ordered Mg0.5Zn0.5O(11-20) surface in No. 156, 4.9 Å slab / PBE+D3 / E_vac − E_CBM 3.38 eV
ordered MoS1.5Te0.25Se0.25, free-standing 2D crystal / RPBE (remark: doubtful) / E_vac − E_CBM 4.30 eV
ordered Hf0.5Zr0.5Te0.75Se0.75S0.5, free-standing 2D crystal / PBE / E_vac − E_CBM 4.95 eV
wolframite-type magnesium tungstate(001) surface, 10.0 Å slab / PBEsol / E_vac − E_CBM 4.08 eV
norsethite BaC2MgO6(11-20) surface in No. 166, 10.2 Å slab / PBE+D3(BJ) / E_vac − E_CBM 2.58 eV
InGaS2 in R3m, sheet, 4 layers / rev-vdW-DF2 (remark: doubtful) / E_vac − E_CBM 4.67 eV
griceite (lithium fluoride), (110)-oriented surface, 15.6 Å slab / HSE06@PBE / E_vac − E_CBM 0.91 eV [experiment: LiF (Fm-3m): electron affinity = 1 eV (nanostructure, 15 nm nanocrystalline film on Si(001), not epitaxial, (e)]
MgC2 (magnesium acetylide) in No. 139, (001)-oriented surface, 16.9 Å slab / PBE / E_vac − E_CBM 4.79 eV
CsGaS2-mC16(001) surface, 13.8 Å slab / PBEsol+D3 / E_vac − E_CBM 2.24 eV
GaTe, As substituting for Te in a sheet, 1 in 18 / HSE06 (remark: doubtful) / E_vac − E_CBM 5.06 eV
InGaN2 in P3m1, (11-20) surface, 10.1 Å film / vdW-DF2 / E_vac − E_CBM 4.90 eV
AsO4P in No. 62, free-standing 2D crystal, 1-layer slab / PBE+D3(BJ) / E_vac − E_CBM 4.33 eV